Relaxed structures from a DFT study of the reaction N2H4(g) + C2H5* → N2H3* + C2H6(g) (exchange with a surface group; the molecule's H atom bonds to the surface group's C atom, and the rest of the molecule stays on the surface) at a surface Ga atom on otherwise clean GaN(11-20)

They can include metastable forms and reference structures, such as a clean host or a free molecule. Learned potentials proposed many of the starting structures, and made any amorphous part.

A slab (Ga40H20N42), relaxed in r2SCAN+rVV10 with the first 32 atoms held:
102
Lattice="11.0051 0 0 0 10.3482 0 0 0 25" pbc="T T F"
H 3.844 2.071 6
H 9.347 2.071 6
H 1.658 4.658 6
H 7.161 4.658 6
H 3.844 7.245 6
H 9.347 7.245 6
H 1.658 9.832 6
H 7.161 9.832 6
H 1.394 2.281 6.458
H 6.897 2.281 6.458
H 4.109 4.868 6.458
H 9.611 4.868 6.458
H 1.394 7.455 6.458
H 6.897 7.455 6.458
H 4.109 10.042 6.458
H 9.611 10.042 6.458
Ga 0.917 0 7.284
Ga 6.42 0 7.284
N 0.917 1.949 7.284
N 6.42 1.949 7.284
Ga 4.585 2.587 7.284
Ga 10.088 2.587 7.284
N 4.585 4.536 7.284
N 10.088 4.536 7.284
Ga 0.917 5.174 7.284
Ga 6.42 5.174 7.284
N 0.917 7.123 7.284
N 6.42 7.123 7.284
Ga 4.585 7.761 7.284
Ga 10.088 7.761 7.284
N 4.585 9.71 7.284
N 10.088 9.71 7.284
Ga 3.643 0.036 8.869
Ga 9.146 0.025 8.872
N 3.684 1.98 8.895
N 9.179 1.969 8.886
Ga 1.851 2.614 8.871
Ga 7.351 2.613 8.875
N 1.817 4.561 8.89
N 7.328 4.561 8.884
Ga 3.647 5.198 8.859
Ga 9.158 5.2 8.872
N 3.691 7.145 8.892
N 9.192 7.146 8.893
Ga 1.856 7.784 8.874
Ga 7.363 7.792 8.87
N 1.814 9.73 8.889
N 7.314 9.736 8.896
N 0.906 1.966 10.443
N 4.604 4.566 10.435
Ga 6.436 5.216 10.444
Ga 4.609 7.812 10.446
Ga 0.894 0.016 10.455
Ga 6.403 0.042 10.464
N 6.426 1.988 10.458
Ga 4.588 2.605 10.492
Ga 10.072 2.602 10.463
N 10.074 4.554 10.457
Ga 0.902 5.194 10.47
N 0.936 7.146 10.461
N 6.45 7.168 10.47
Ga 10.104 7.786 10.465
N 10.056 9.736 10.465
N 4.565 9.755 10.458
N 1.864 4.535 12.03
Ga 3.647 5.221 11.976
Ga 3.636 0.049 12.097
Ga 9.14 0.005 12.12
N 3.655 1.992 12.078
N 9.104 1.955 12.071
Ga 1.837 2.587 12.066
Ga 7.269 2.609 12.137
N 7.372 4.558 12.058
Ga 9.22 5.187 12.119
N 9.183 7.129 12.076
N 3.684 7.154 12.051
Ga 1.852 7.757 12.111
Ga 7.379 7.817 12.11
N 1.831 9.706 12.057
N 7.309 9.757 12.095
Ga 0.715 0.089 13.42
Ga 10.209 2.72 13.412
Ga 6.352 5.384 13.387
Ga 4.778 7.939 13.416
Ga 6.198 0.211 13.462
N 4.646 4.638 13.538
Ga 10.32 7.827 13.456
N 0.857 1.9 13.587
Ga 0.937 5.19 13.599
N 10.071 9.643 13.647
N 6.287 2.027 13.662
Ga 4.498 2.694 13.737
N 10.164 4.532 13.65
N 0.987 7.061 13.676
N 6.454 7.179 13.675
N 4.545 9.734 13.653
H 4.167 4.986 14.368
H 1.364 3.117 14.941
N 2.118 3.795 15.129
N 3.331 2.944 15.248
H 2.997 2.073 15.649
H 1.981 4.209 16.046

A slab (Ga40H20N42), relaxed in r2SCAN+rVV10 with the first 32 atoms held:
102
Lattice="11.0051 0 0 0 10.3482 0 0 0 25" pbc="T T F"
H 3.844 2.071 6
H 9.347 2.071 6
H 1.658 4.658 6
H 7.161 4.658 6
H 3.844 7.245 6
H 9.347 7.245 6
H 1.658 9.832 6
H 7.161 9.832 6
H 1.394 2.281 6.458
H 6.897 2.281 6.458
H 4.109 4.868 6.458
H 9.611 4.868 6.458
H 1.394 7.455 6.458
H 6.897 7.455 6.458
H 4.109 10.042 6.458
H 9.611 10.042 6.458
Ga 0.917 0 7.284
Ga 6.42 0 7.284
N 0.917 1.949 7.284
N 6.42 1.949 7.284
Ga 4.585 2.587 7.284
Ga 10.088 2.587 7.284
N 4.585 4.536 7.284
N 10.088 4.536 7.284
Ga 0.917 5.174 7.284
Ga 6.42 5.174 7.284
N 0.917 7.123 7.284
N 6.42 7.123 7.284
Ga 4.585 7.761 7.284
Ga 10.088 7.761 7.284
N 4.585 9.71 7.284
N 10.088 9.71 7.284
Ga 3.647 0.033 8.863
Ga 9.16 0.03 8.88
N 3.684 1.977 8.888
N 9.178 1.976 8.883
Ga 1.85 2.61 8.864
Ga 7.35 2.608 8.872
N 1.81 4.561 8.893
N 7.314 4.558 8.889
Ga 3.639 5.193 8.866
Ga 9.146 5.203 8.868
N 3.688 7.138 8.89
N 9.195 7.149 8.898
Ga 1.855 7.797 8.872
Ga 7.367 7.79 8.87
N 1.817 9.739 8.899
N 7.33 9.731 8.889
N 0.902 1.983 10.422
N 6.419 1.965 10.446
Ga 0.882 5.22 10.447
Ga 6.403 5.207 10.444
Ga 4.61 7.783 10.443
N 4.597 9.726 10.433
Ga 0.912 0.032 10.495
Ga 6.439 0.017 10.468
Ga 4.586 2.591 10.483
Ga 10.071 2.614 10.459
N 4.571 4.553 10.467
N 10.05 4.575 10.465
N 0.936 7.166 10.463
N 6.453 7.155 10.472
Ga 10.104 7.809 10.469
N 10.078 9.753 10.471
Ga 3.661 0.014 12.033
N 3.625 1.959 12.034
Ga 1.807 2.62 12.048
Ga 3.612 5.172 12.034
N 9.102 1.978 12.052
Ga 7.273 2.585 12.11
N 7.306 4.536 12.053
N 1.809 4.572 12.051
Ga 9.13 5.225 12.098
N 3.674 7.109 12.056
N 9.201 7.172 12.1
Ga 1.856 7.8 12.109
Ga 7.381 7.781 12.123
N 1.852 9.742 12.088
N 7.391 9.724 12.094
Ga 9.235 0.04 12.157
Ga 6.288 0.163 13.437
Ga 10.185 2.781 13.395
Ga 0.691 5.31 13.433
Ga 6.253 5.252 13.423
Ga 4.797 7.872 13.385
Ga 10.333 7.965 13.471
Ga 0.965 0.247 13.644
N 6.32 1.978 13.639
N 0.838 2.085 13.554
N 4.633 9.673 13.572
Ga 4.462 2.424 13.726
N 4.54 4.437 13.659
N 10.003 4.593 13.665
N 0.969 7.112 13.668
N 6.428 7.057 13.661
N 10.231 9.778 13.681
H 4.064 4.838 14.469
H 3.331 10.095 14.814
N 2.623 0.465 15.052
N 3.33 1.762 15.158
H 2.238 0.286 15.975
H 3.924 1.648 15.978

A slab (Ga40H20N42), relaxed in r2SCAN+rVV10 with the first 32 atoms held:
102
Lattice="11.0051 0 0 0 10.3482 0 0 0 25" pbc="T T F"
H 3.844 2.071 6
H 9.347 2.071 6
H 1.658 4.658 6
H 7.161 4.658 6
H 3.844 7.245 6
H 9.347 7.245 6
H 1.658 9.832 6
H 7.161 9.832 6
H 1.394 2.281 6.458
H 6.897 2.281 6.458
H 4.109 4.868 6.458
H 9.611 4.868 6.458
H 1.394 7.455 6.458
H 6.897 7.455 6.458
H 4.109 10.042 6.458
H 9.611 10.042 6.458
Ga 0.917 0 7.284
Ga 6.42 0 7.284
N 0.917 1.949 7.284
N 6.42 1.949 7.284
Ga 4.585 2.587 7.284
Ga 10.088 2.587 7.284
N 4.585 4.536 7.284
N 10.088 4.536 7.284
Ga 0.917 5.174 7.284
Ga 6.42 5.174 7.284
N 0.917 7.123 7.284
N 6.42 7.123 7.284
Ga 4.585 7.761 7.284
Ga 10.088 7.761 7.284
N 4.585 9.71 7.284
N 10.088 9.71 7.284
Ga 3.645 0.021 8.872
Ga 9.146 0.028 8.871
N 3.687 1.967 8.886
N 9.194 1.975 8.895
Ga 1.857 2.62 8.869
Ga 7.363 2.612 8.871
N 1.817 4.564 8.897
N 7.328 4.557 8.889
Ga 3.649 5.205 8.863
Ga 9.156 5.203 8.877
N 3.686 7.149 8.89
N 9.18 7.149 8.886
Ga 1.854 7.787 8.862
Ga 7.35 7.786 8.875
N 1.812 9.734 8.89
N 7.315 9.733 8.892
Ga 0.893 0.044 10.448
Ga 4.61 2.598 10.446
N 4.598 4.55 10.434
N 0.904 7.154 10.43
Ga 6.404 0.022 10.463
N 0.934 1.992 10.458
N 6.452 1.976 10.465
Ga 10.102 2.628 10.464
N 10.073 4.576 10.47
Ga 0.906 5.201 10.481
Ga 6.436 5.197 10.464
N 6.431 7.145 10.462
Ga 4.594 7.784 10.474
Ga 10.073 7.797 10.456
N 4.567 9.736 10.46
N 10.057 9.751 10.468
N 3.671 1.945 12.05
Ga 3.665 5.188 12.025
N 3.639 7.127 12.036
Ga 1.826 7.798 12.025
N 1.819 9.742 12.047
Ga 9.133 0.046 12.111
N 9.196 1.993 12.093
Ga 1.862 2.622 12.095
Ga 7.368 2.595 12.118
N 7.376 4.546 12.087
N 1.85 4.57 12.076
Ga 9.212 5.208 12.144
N 9.133 7.152 12.07
Ga 7.297 7.778 12.126
N 7.322 9.721 12.076
Ga 3.648 10.337 12.11
Ga 6.188 0.078 13.448
Ga 0.726 0.158 13.423
Ga 4.784 2.678 13.403
Ga 6.272 5.319 13.432
Ga 10.22 7.955 13.405
Ga 10.315 2.779 13.456
N 6.432 1.897 13.65
N 4.605 4.5 13.598
Ga 0.918 5.363 13.601
N 0.887 7.233 13.591
Ga 4.583 7.781 13.609
N 0.964 1.963 13.661
N 10.192 4.594 13.678
N 6.355 7.125 13.662
N 4.52 9.657 13.679
N 10.049 9.761 13.668
H 3.45 4.996 14.658
H 2.203 7.45 14.683
N 2.63 5.564 15.042
N 3.08 6.96 15.035
H 2.41 5.289 15.994
H 3.296 7.248 15.984
